Computed values

compound & symmetry & case & theory & remark & mean electron mass [electron masses] \\
\hline
Hf2SiGeO8 & No. 65 & m/n superlattice, m = 1, n = 1 & DFT-PBE & - & 0.40 \\
Al2Ga2SbAs3 & P3m1 & 2 + 2 superlattice & DFT (r2SCAN) & doubtful: the gap is so narrow that the bands may be inverted & 0.09 \\
MgGeAsP & No. 24 & m/n superlattice, m = 1, n = 1 & DFT-PBEsol & doubtful & 0.15 \\
WSeS & P-3m1 & 2 + 2 superlattice & r2SCAN+D3(BJ) & - & 0.53 \\
Zn2STe & No. 156 & - & PBE+D3(BJ) & doubtful: the gap is so narrow that the bands may be inverted & 0.13 \\
K4Cl2IBr & No. 10 & m/n superlattice, m = 1, n = 1 & DFT (LDA) & - & 0.37 \\
HgZnS2 & No. 156 & - & LDA (VWN) & doubtful: the gap is so narrow that the bands may be inverted & 0.05 \\
Sn2Ge2SSe3 & No. 6 & m/n superlattice, m = 2, n = 2 & rev-vdW-DF2 & - & 0.32 \\